Calculated properties

Task: estimate the DD-r2SCANH with spin-orbit coupling result for Rb2Ca2(SO4)3 (P213).
Answer: theoretical energy band gap 10.03 eV

Q: What does r2SCAN+rVV10 give for SbTe (#164)?
A: The shear modulus is 22 GPa and the Young's modulus is 53 GPa.

Task: estimate the DFT-PBEsol result for Al$_2$PrSi$_2$ (#164).
Answer: volume 20.9 A^3/atom

Task: estimate the r2SCAN+rVV10 result for YAsP$_4$ (#11).
Answer: theoretical smallest direct gap 0.91 eV